First-principles data

## Bi3Te3Cl2F in P31m
r2SCAN+rVV10 results
volume per atom: 32 Å³ per atom

## FeLu2O5 in C2/c
r2SCAN+U results
net spin moment: 0.0 μB/atom